DFT results

Calculations on a Si atom (in Cl3Si; bonded to 3 Cl, and to O of the surface) of reacted SiCl4 (split into Cl3Si (on O) and Cl (on Al)) on α-Al₂O₃(1-102) after hydroxylation, with 4.1 OH/nm² in terminal and 4.1 OH/nm² in bridging positions (adsorbate coverage of 0.82 per nm²) with r²SCAN ΔSCF on r²SCAN+rVV10 geometries (remark: its lab check passed, but had no case like this; other products may be lower) yield a Si 2p3/2 core ionization energy (relative to the vacuum level of the surface with no adsorbate, calibrated using one experimental peak) of 109.45 eV.

With HSE06 ΔSCF on r²SCAN+rVV10 geometries, we obtain for a Si atom (bonded to 3 C and Cl) of intact adsorbed SiMe3Cl on bare zinc-blende ZnS(110) (coverage 0.82 per nm²) (remark: its lab check passed, but had no case like this) a Si 2p3/2 core ionization energy (relative to the vacuum level of the surface with no adsorbate, calibrated using one experimental peak) of 106.95 eV.